When a surface Hf atom (bonded to 7 O; 1.6 Å below the adsorbate-free surface's top heavy atom) beside intact adsorbed aniline on hydroxylated (-111) surface of monoclinic HfO2 with 2.3 terminal and 2.3 bridging OH groups per nm² (coverage 0.76 per nm²) is calculated with HSE06 ΔSCF on r2SCAN+rVV10 geometries (remark: its lab check passed, but had no case like this; its calibration, in a metal, may not carry over; less sure for a transition metal in a compound), the Hf 4f7/2 BE (vs. E_vac of the adsorbate-free surface, one-point calibration to experiment) is 21.63 eV.